substitutional Sn on the Ti site in amorphous Ti42C17N41, average over sites by PBEsol on r²SCAN geometries (remark: not checked against measurements; a learned potential made the glass; some hops end in hardly any well; sites were chosen for an easy hop of the host's atom) → Em into a neighbouring V_Ti 0.69 eV
aqueous [NbO(H3SiO4)(OH)3(H2O)]⁻, distorted octahedral, singlet, ligand bound by 1 O, protonated at O ×3; ligand, in any protonation state: silicate by B3LYP-D4/C-PCM with no outer waters → r(Nb–O_lig) 2.025 Å, length of the terminal Nb–oxo bond 1.745 Å, shortest niobium–hydroxide bond length 1.984 Å, greatest niobium–oxygen distance to coordinated OH⁻ 2.065 Å, length of the Nb–O(aqua) bond 2.584 Å
reaction MoO(PhMe)* → MoO* + PhMe* on Mo(110) by harmonic transition-state theory on r²SCAN+rVV10//rev-vdW-DF2 (remark: the same calculation in rev-vdW-DF2 missed its lab check on barriers; the saddle has no imaginary mode on a rigid slab) → log10(k1/s⁻¹), forward step, T = 200 °C 2.3, log10(k1/s⁻¹), forward step, T = 300 °C 4.1, log10(k1/s⁻¹), forward step, T = 400 °C 5.4, log10 of the backward rate constant in site⁻¹ s⁻¹ at 300 °C and unit coverages 6.7
InGaZnO4 in a low-density amorphous state at 5.53 g/cm³, In atom (neighbours O at 2.06, 2.07, 2.12, 2.22, 2.37 and 2.42 Å; nearest metal Zn at 2.96 Å; 4.57 Å from the defect) at an O vacancy (charge +1; the missing O was bonded to 3 In and 1 Ga; nearest metals In at 1.7 Å, Ga at 2.0 Å, In at 2.5 Å, In at 2.5 Å and Zn at 3.3 Å) by LAK on r²SCAN geometries (remark: not checked against measurements; a learned potential made the glass; the isotropic part lacks core polarization; this form is never the stable one in HSE06) → ¹¹⁵In Fermi contact hyperfine coupling 56.1 MHz, ¹¹⁵In hyperfine interaction along the principal axis of weakest coupling 54.6 MHz, principal hyperfine parameter Aii of ¹¹⁵In (second largest in magnitude) 55.3 MHz, largest-magnitude principal value of the ¹¹⁵In hyperfine tensor 58.4 MHz
gaseous Nb(NMe2)3, name: tris(dimethylamido)niobium by r²SCAN-D4//ωB97X-D3(BJ) (remark: not checked against measurements; a ground state's spin is unsure) → adiabatic electron affinity (EA_a) 0.23 eV, vertical detachment energy (VDE) of the anion 1.10 eV
Ta in Im-3m, no. 229, free-standing [111] nanowire (d = 0.57 nm), 4 atoms/cell, 300 K, I ∥ wire axis by PBEsol on rescaled r²SCAN geometries (remark: not checked against measurements; partly reconstructed from the ideal cut) → ballistic conductance at E − EF = -0.2 eV 5.73 G₀, ballistic conductance at E − EF = -0.1 eV 5.11 G₀, ballistic conductance at E − EF = +0.1 eV 5.45 G₀, ballistic conductance at E − EF = +0.2 eV 4.62 G₀
metal-insulator-metal stack (amorphous HfO2, TaN(001) electrodes), Hf atom (bonded to 5 O at 2.02 to 2.81 Å and 1 N at 2.15 Å; 2.3 Å into the amorphous HfO2 from the electrode's outer plane) in a stack by r²SCAN ΔSCF (remark: atoms' shifts narrowly missed their lab check; one small model of the interface; a final state screened by an electron from the metal, up to 1 eV under the poorly screened one; the oxide's binding energies are probably too high) → offset of the solid's Fermi-referenced Hf 4f binding energy from the vacuum-referenced Hf 4f ionization energy of gaseous HfF4 -9.06 eV
GaSb in F-43m, no. 216, 1/2[1-10](111) slip, shuffle-set slip, in-plane biaxial strain of −2% (negative = compressive) by LDA on r²SCAN geometries (remark: not checked against measurements) → unstable stacking fault energy γ_usf with in-plane relaxation also allowed 740 mJ/m²
gas-phase ion-pair formation e⁻ + MoCpMe(CO)3 → MoCp(CO)3⁺ + CH3⁻ + e⁻ by ωB97M-V//ωB97X-D3(BJ) (remark: not checked against measurements) → reaction threshold energy from thermochemistry at 0 K 9.02 eV
I2* → 2 I* on the Si-terminated (10-12) surface of TaSi2 by optB88-vdW//rev-vdW-DF2 (remark: the same calculation in rev-vdW-DF2 missed its lab check; the saddle is mainly another motion than the bond's breaking) → activation energy from the adsorbed reactant 0.03 eV, transition-state energy referenced to the vapour-phase reactant -0.74 eV
Ta_Mo–H_ad defect pair in a free-standing trigonal-prismatic (2H) MoSe2 monolayer by rev-vdW-DF2 → stable charge state at midgap Fermi level 0.00 e
calcium-substituted zincblende Al0.67Sc0.33N with a cation-site dopant fraction of 18.8% balanced by vacancies at 6.25% of the nitrogen positions, zero pressure, one Al23Sc16Ca9N45 SQS by r²SCAN+rVV10 (remark: not checked against measurements) → unit-cell parameter a 4.678 Å
an isolated pair of neutral Sr and Tc atoms, lowest electronic state found, relative to the separate atoms by scalar-relativistic MP2 (remark: not checked against measurements) → interatomic potential at 1 Å 192.2 eV, interatomic potential at 1.1 Å 120.3 eV, interatomic potential at 1.2 Å 75.77 eV, interatomic potential at 1.3 Å 47.87 eV, interatomic potential at 1.4 Å 29.52 eV, interatomic potential at 1.5 Å 17.71 eV
RuO3(OH)* + H* → RuO3* + H2O* on Ru(10-15) by optB88-vdW//rev-vdW-DF2 (remark: the same calculation in rev-vdW-DF2 missed its lab check; the saddle is only one stage's, and another may be higher; DFT didn't follow the whole path) → activation energy relative to the separately adsorbed reactants 1.19 eV
HfZrO4 in Pc, Co on Hf's site, net spin 4 μB at charge +1 and 5 μB at charge 0, in a metastable form at charge +1 by HISS (remark: the same atoms are lower as another defect; may be a broken-symmetry spin state; the host also self-traps holes; such values missed their lab check) → vertical optical transition energy for hole ionization at q = +1 2.27 eV
freestanding (001)-oriented tetragonal HfO2 (P42/nmc) thin film with a thickness of 4 cation layers, 3.6 x 3.6 x 5.2 Å reference cell for hkl, uncovered surfaces by one-shot HSE06 on r²SCAN+rVV10 orbitals and geometries (remark: this method missed its lab check; it may have no barrier to the lower form; only metastable; the k-mesh can miss a band edge) → ionisation energy I from bulk Ev (mean of top and bottom faces) 8.90 eV
P42/nmc tetragonal Hf0.5Zr0.5O2, Ba on 3.12% of cation sites, compensating O vacancies on 1.56% of O sites, zero pressure, one Zr16Hf15BaO63 SQS by r²SCAN+rVV10 (remark: this method missed its lab check; the tetragonal cell is distorted, and is tetragonal only on average) → tr(ε^S)/3 (static, relative) 31.7, smallest principal static relative permittivity, strain-clamped 25.6, ε2^S (static, ε1^S ≤ ε2^S ≤ ε3^S, principal values) 31.9, largest principal static εr at constant strain 37.6
molybdenum replacing one aluminum atom in the outermost layer of the (111) surface of Al3Sc terminated by aluminum and scandium by BEEF-vdW on rescaled rev-vdW-DF2 geometries (remark: the same calculation in rev-vdW-DF2 missed its lab check on pure metals) → E_sub (Mo replacing Al, solid Mo and Al as references) 1.59 eV, E_segr from a like site at 4.9 Å depth to this site (negative if exothermic) 0.59 eV
gas-phase reaction Al(hfac)3 → Al(hfac)2 + hfac, hfac: hexafluoroacetylacetonato by ωB97M(2)//PBE0-D3(BJ) (remark: not checked against measurements; the program warned about an electronic state) → bond strength as the dissociation enthalpy at T = 298 K 460.6 kJ/mol
gas-phase reaction Zn(C2H5)I → ZnHI + C2H4 by rev-vdW-DF2//PBE0-D3(BJ) (remark: not checked against measurements) → enthalpy of reaction at 298 K 103.5 kJ/mol
polar orthorhombic (Pca21) ZrO2 with Sr on 3.12% of the cation sites and compensating vacancies on 1.56% of the O sites, (111) film, -2% epitaxial strain, one Zr31SrO63 SQS supercell by r²SCAN+rVV10 → cell volume normalized per cation site 33.37 Å³, mean polar shift of the anions from ideal fluorite positions 0.298 Å, (σxx + σyy)/2 with z along the plane normal, tensile positive -7.8 GPa
gas-phase reaction InMeCl2 → InCl2 + Me by r²SCAN-D4//PBE0-D3(BJ) (remark: not checked against measurements) → bond strength as the dissociation enthalpy at T = 298 K 237.2 kJ/mol
gaseous RuHCl, name: chlorohydridoruthenium by ωB97X-D3(BJ) (remark: a ground state's spin is unsure) → stockholder (Hirshfeld) charge on Ru 0.47 e, stockholder (Hirshfeld) charge on H -0.17 e, stockholder (Hirshfeld) charge on Cl -0.30 e, Hirshfeld Nα − Nβ for the Ru atom 3.65, Hirshfeld Nα − Nβ for the H atom 0.10, Hirshfeld Nα − Nβ for the Cl atom 0.26
NH3/diamond(100)-(2×1) with one H on every dimer atom, intact molecule, surface coverage 0.99 nm^-2 by r²SCAN+rVV10 → adsorbate net charge from Bader analysis 0.00 e, E_vac(after adsorption) − E_vac(before adsorption) -0.02 eV